Computed values

(101)-oriented α-cristobalite SiO2 with a single-silanol surface concentration of 4.9 × 10¹⁴ cm⁻², surface O atom (bonded to Si, and to Hf of the adsorbate; 0.4 Å below the adsorbate-free surface's top heavy atom) beside the adsorbed product of the step Hf-O-H* + AlMe3 → Hf-O-AlMe2* + CH4 (earlier: HfCl4 binds at O-H and loses Cl as HCl, then H2O replaces the grafted group's Cl with OH, releasing HCl (three times)), coverage = 0.61/nm2 by r²SCAN ΔSCF on r²SCAN+rVV10 geometries (remark: its lab check passed, but had no case like this; the product may have lower forms) → O 1s binding energy (referenced to the vacuum level of the adsorbate-free surface, calibrated to one measured line) 537.33 eV, O 1s BE shift from the substrate signal -0.64 eV, O 1s CLS in the initial-state approximation, relative to the substrate peak -0.09 eV, final-state (screening) contribution to the O 1s binding energy shift from the substrate line -0.55 eV